Relaxed structures from a DFT study of AlH(CH3)2 adsorbed on Al/Ni-terminated NiAl(110) precovered with 3.0 (EtCp) per nm²

They can include metastable forms and reference structures, such as a clean host or a free molecule. Learned potentials proposed many of the starting structures, and made any amorphous part.

A slab (Al57C37H52Ni56), relaxed in rev-vdW-DF2 with the first 56 atoms held:
202
Lattice="14.112 0 0 -4.704 11.6418 0 0 0 27.5" pbc="T T F"
Ni 0 0 6
Ni 7.056 0 6
Al 4.704 0.832 6
Al 11.76 0.832 6
Ni 2.352 1.663 6
Ni 9.408 1.663 6
Al 0 2.495 6
Al 7.056 2.495 6
Ni 4.704 3.326 6
Ni 11.76 3.326 6
Al 2.352 4.158 6
Al 9.408 4.158 6
Ni 0 4.989 6
Ni 7.056 4.989 6
Al -2.352 5.821 6
Al 4.704 5.821 6
Ni 2.352 6.652 6
Ni 9.408 6.652 6
Al 0 7.484 6
Al 7.056 7.484 6
Ni -2.352 8.316 6
Ni 4.704 8.316 6
Al 2.352 9.147 6
Al 9.408 9.147 6
Ni 0 9.979 6
Ni 7.056 9.979 6
Al -2.352 10.81 6
Al 4.704 10.81 6
Ni 3.528 0 8.037
Ni 10.584 0 8.037
Al 1.176 0.832 8.037
Al 8.232 0.832 8.037
Ni 5.88 1.663 8.037
Ni 12.936 1.663 8.037
Al 3.528 2.495 8.037
Al 10.584 2.495 8.037
Ni 1.176 3.326 8.037
Ni 8.232 3.326 8.037
Al -1.176 4.158 8.037
Al 5.88 4.158 8.037
Ni 3.528 4.989 8.037
Ni 10.584 4.989 8.037
Al 1.176 5.821 8.037
Al 8.232 5.821 8.037
Ni -1.176 6.652 8.037
Ni 5.88 6.652 8.037
Al 3.528 7.484 8.037
Al 10.584 7.484 8.037
Ni 1.176 8.316 8.037
Ni 8.232 8.316 8.037
Al -1.176 9.147 8.037
Al 5.88 9.147 8.037
Ni -3.528 9.979 8.037
Ni 3.528 9.979 8.037
Al 1.176 10.81 8.037
Al 8.232 10.81 8.037
Ni 7.067 0.005 10.038
Al 11.768 0.817 10.021
Al 0.006 2.492 10.003
Ni 4.726 3.319 10.004
Al 2.368 4.138 10.031
Al 2.342 9.122 10.048
Ni 7.045 9.932 10.046
Al 4.701 10.8 10.008
Al 4.734 0.838 10.136
Ni 2.399 1.632 10.065
Ni 9.417 1.67 10.091
Al 7.061 2.471 10.111
Ni 11.734 3.322 10.094
Al 9.424 4.148 10.057
Ni 0.018 5.004 10.078
Ni 7.041 4.97 10.052
Al 4.728 5.828 10.06
Al 11.76 5.805 10.075
Ni 2.346 6.634 10.095
Ni 9.413 6.644 10.053
Al 0.028 7.482 10.069
Al 7.05 7.478 10.089
Ni -2.323 8.331 10.08
Ni 4.724 8.304 10.081
Al 9.406 9.136 10.083
Ni -0.022 9.97 10.104
Al -2.339 10.808 10.145
Ni -4.676 11.61 10.053
Ni 12.976 1.666 11.924
Ni 1.165 3.273 11.93
Ni 3.55 4.973 11.944
Ni 3.554 9.967 11.927
Ni 5.852 11.61 11.918
Ni 8.305 3.314 12.027
Al 8.207 5.8 12
Ni -1.138 6.601 11.981
Al 10.6 7.484 12.036
Al 1.225 10.774 12.036
Al 1.164 0.857 12.11
Al 3.543 2.558 12.11
Al -1.156 4.107 12.111
Al 5.867 4.101 12.09
Ni 10.543 5.022 12.129
Ni 5.902 6.609 12.14
Al 3.552 7.462 12.126
Ni 1.252 8.261 12.095
Ni 8.221 8.31 12.121
Al -1.156 9.111 12.127
Ni -3.678 10.021 12.138
Al 8.146 10.847 12.058
Ni 3.574 0.106 12.207
Al 8.272 0.763 12.192
Ni 5.993 1.656 12.212
Al 10.665 2.403 12.193
Al 1.24 5.697 12.231
Al 5.834 9.2 12.228
C 9.7 3.527 14.049
C 7.127 6.664 13.997
H -0.789 6.86 13.966
C -3.408 11.021 14.029
C 2.547 0.187 14.145
H 5.32 1.157 14.095
H 8.596 3.388 14.06
C 0.311 6.796 14.083
C -1.591 9.509 14.137
C -3.053 9.627 14.07
C 5.733 6.982 14.225
C 7.911 7.898 14.205
C -1.071 10.888 14.153
C 10.34 4.815 14.273
H 7.523 5.689 14.318
C 1.171 7.944 14.315
H 0.827 8.97 14.41
C 6.269 1.515 14.515
C 10.624 2.521 14.503
H 9.773 5.721 14.489
H 4.986 6.247 14.511
H 10.413 8.877 14.524
H -4.33 11.393 14.479
H 10.396 1.462 14.597
C 0.993 5.651 14.614
H 8.911 7.826 14.639
C 5.683 8.369 14.631
H 7.886 10.855 14.613
H -0.124 11.119 14.646
H 2.805 11.273 14.558
H 1.825 2.169 14.665
H 0.576 4.647 14.67
C 6.976 8.899 14.677
H -1.161 8.779 14.829
C 7.359 0.662 14.88
C 11.598 4.545 14.912
C 2.535 1.412 15.043
H 3.53 1.889 15.035
C 2.304 7.467 15.04
H 4.805 8.907 14.985
C 11.769 3.167 15.052
H 13.099 1.51 15.239
C 2.199 6.086 15.229
C 6.362 2.698 15.318
H 5.645 3.519 15.299
H -1.825 5.306 15.277
C 7.304 10.215 15.305
H 3.416 4.338 15.406
H 3.063 8.114 15.476
H 6.362 10.76 15.487
H -0.308 3.058 15.717
C 12.88 2.459 15.761
C 8.083 1.314 15.911
C 3.114 5.206 16.023
H 9.091 1.056 16.242
C 7.469 2.594 16.159
H 4.032 5.758 16.279
H 1.144 0.606 16.528
C 2.166 1.009 16.48
H 9.034 9.531 16.467
H 6.742 5.32 16.558
C 8.07 10.037 16.624
H 8.928 4.043 16.724
H 3.713 10.139 16.741
H 0.504 10.282 16.726
H 2.853 0.241 16.862
H 5.068 0.379 17.092
C 7.99 3.613 17.128
H 1.534 4.157 17.117
H 8.273 11.011 17.092
H 2.218 1.878 17.151
C 12.521 2.188 17.231
H 11.623 1.556 17.309
C 2.46 4.715 17.323
H 7.481 9.436 17.332
C 0.846 11.08 17.406
Al 2.812 11.306 17.437
C 7.01 4.739 17.454
H 13.344 1.683 17.758
H 12.309 3.131 17.756
H 3.141 4.055 17.882
H 6.077 4.338 17.882
H 2.2 5.567 17.968
H 8.289 3.099 18.057
H 7.444 5.438 18.183
H 0.455 10.84 18.409
H 9.347 0.794 18.948
C 8.312 0.437 19.082
H 7.723 1.275 19.491
H 3.641 11.304 19.868

A slab (Al57C37H52Ni56), relaxed in rev-vdW-DF2 with the first 56 atoms held:
202
Lattice="14.112 0 0 -4.704 11.6418 0 0 0 27.5" pbc="T T F"
Ni 0 0 6
Ni 7.056 0 6
Al 4.704 0.832 6
Al 11.76 0.832 6
Ni 2.352 1.663 6
Ni 9.408 1.663 6
Al 0 2.495 6
Al 7.056 2.495 6
Ni 4.704 3.326 6
Ni 11.76 3.326 6
Al 2.352 4.158 6
Al 9.408 4.158 6
Ni 0 4.989 6
Ni 7.056 4.989 6
Al -2.352 5.821 6
Al 4.704 5.821 6
Ni 2.352 6.652 6
Ni 9.408 6.652 6
Al 0 7.484 6
Al 7.056 7.484 6
Ni -2.352 8.316 6
Ni 4.704 8.316 6
Al 2.352 9.147 6
Al 9.408 9.147 6
Ni 0 9.979 6
Ni 7.056 9.979 6
Al -2.352 10.81 6
Al 4.704 10.81 6
Ni 3.528 0 8.037
Ni 10.584 0 8.037
Al 1.176 0.832 8.037
Al 8.232 0.832 8.037
Ni 5.88 1.663 8.037
Ni 12.936 1.663 8.037
Al 3.528 2.495 8.037
Al 10.584 2.495 8.037
Ni 1.176 3.326 8.037
Ni 8.232 3.326 8.037
Al -1.176 4.158 8.037
Al 5.88 4.158 8.037
Ni 3.528 4.989 8.037
Ni 10.584 4.989 8.037
Al 1.176 5.821 8.037
Al 8.232 5.821 8.037
Ni -1.176 6.652 8.037
Ni 5.88 6.652 8.037
Al 3.528 7.484 8.037
Al 10.584 7.484 8.037
Ni 1.176 8.316 8.037
Ni 8.232 8.316 8.037
Al -1.176 9.147 8.037
Al 5.88 9.147 8.037
Ni -3.528 9.979 8.037
Ni 3.528 9.979 8.037
Al 1.176 10.81 8.037
Al 8.232 10.81 8.037
Al 4.734 0.836 9.984
Al 9.429 4.129 10.043
Ni 9.395 6.606 10.016
Ni 4.736 8.289 10.007
Al 9.411 9.126 10.026
Ni 7.064 9.931 10.003
Al 4.712 10.785 10.015
Al 11.802 0.802 10.062
Ni 2.341 1.643 10.112
Ni 9.429 1.634 10.146
Al 0.034 2.487 10.052
Al 7.109 2.466 10.09
Ni 4.745 3.345 10.071
Ni 11.743 3.273 10.073
Al 2.387 4.129 10.1
Ni 7.052 4.936 10.099
Ni 0.04 4.99 10.073
Al 4.744 5.811 10.059
Al 11.756 5.793 10.062
Ni 2.37 6.637 10.063
Al 7.04 7.447 10.067
Al 0.009 7.483 10.126
Ni -2.335 8.296 10.134
Al 2.337 9.124 10.06
Ni -0.001 9.963 10.075
Al -2.359 10.78 10.079
Ni -4.652 11.625 10.149
Ni 2.396 11.632 10.077
Ni 3.665 0.044 11.901
Ni 5.892 1.587 11.935
Ni 3.592 9.939 11.93
Ni 5.836 11.576 11.922
Ni 13.06 1.65 12.027
Ni 8.339 3.31 12.046
Al -1.2 4.167 11.994
Ni 3.659 4.971 12.037
Al 8.206 5.861 12.049
Al 10.528 7.401 12.035
Al 3.603 7.514 12.014
Ni 8.245 8.294 11.996
Al 3.577 2.453 12.118
Ni 1.179 3.336 12.12
Ni 10.535 4.916 12.097
Al 1.244 5.785 12.085
Ni -1.248 6.611 12.097
Ni 5.897 6.609 12.144
Al 5.914 9.134 12.143
Al -1.235 9.246 12.14
Ni -3.654 9.878 12.096
Al 1.233 10.76 12.12
Al 8.141 10.788 12.083
Al 1.308 0.702 12.249
Al 10.713 2.359 12.204
Ni 1.328 8.22 12.17
Al 5.983 4.017 12.254
Al 8.212 0.709 12.484
H -3.365 9.814 13.624
H 8.546 3.476 13.834
C 9.677 3.588 13.84
H 3.812 5.04 13.924
H 13.261 1.908 13.96
C 0.26 1.956 14.001
C 4.921 5.119 14.025
C -0.463 6.476 14.023
C 0.883 7.11 14.079
C -1.445 7.511 14.078
C 0.659 8.542 14.104
C -0.778 8.81 14.145
Al 9.108 9.076 14.167
C 0.967 3.194 14.261
C 10.18 4.886 14.28
H 9.532 5.76 14.345
C 5.56 6.393 14.332
H 0.435 4.122 14.449
H 5.021 7.34 14.384
H -2.461 7.358 14.438
C 1.075 0.891 14.525
C 10.509 2.595 14.522
H -0.666 5.503 14.47
C 7.974 0.727 14.62
H 10.293 1.535 14.593
H 1.381 9.213 14.57
H 7.579 11.366 14.582
C 5.683 4.099 14.709
H -1.193 9.632 14.732
H -3.988 11.523 14.682
H 5.733 0.946 14.794
H 8.221 1.785 14.753
H 5.386 3.054 14.782
H 2.184 5.506 14.754
H 2.858 7.129 14.914
C 2.156 2.844 14.993
C 1.931 6.541 15.02
H 3.817 0.069 15.139
C 6.62 0.378 15.057
C 7.941 10.457 15.089
C 2.216 1.464 15.158
C 11.211 4.646 15.231
C 6.647 6.108 15.2
H 5.216 11.334 15.212
C 4.13 11.392 15.292
C 11.41 3.27 15.381
H 2.882 3.548 15.4
H 7.038 9.879 15.363
C 6.715 4.732 15.455
H 7.296 6.857 15.653
H 11.695 5.414 15.835
H 9.987 7.021 15.776
C 9.741 8.089 15.8
C 3.271 0.687 15.876
C 1.98 10.928 15.892
H 8.383 3.451 15.99
C 3.363 10.518 16.028
H 8.435 10.764 16.029
H 12.707 1.687 16.059
H 10.626 8.616 16.2
H 4.009 1.383 16.307
C 12.241 2.608 16.442
H 1.132 10.461 16.397
C 7.62 4.088 16.468
C 1.449 6.57 16.476
H 3.518 8.419 16.467
H 0.563 5.929 16.614
H 8.944 8.216 16.553
H -2.714 10.698 16.576
H -1.046 3.275 16.745
H 1.179 7.591 16.786
H 4.975 9.356 16.788
C 3.875 9.385 16.865
H 6.369 2.381 17.017
H 8.183 4.886 16.98
C -1.998 11.428 16.982
H 2.237 6.202 17.15
H 10.574 1.556 17.383
C 6.862 3.239 17.497
H -1.194 10.867 17.482
H 2.179 0.381 17.742
C 11.383 2.247 17.667
H 6.095 3.835 18.014
H 10.921 3.147 18.101
H 7.556 2.837 18.251
C 3.463 9.491 18.338
H 11.992 1.761 18.443
H 2.368 9.495 18.446
H 3.844 10.423 18.781
H 3.855 8.645 18.922
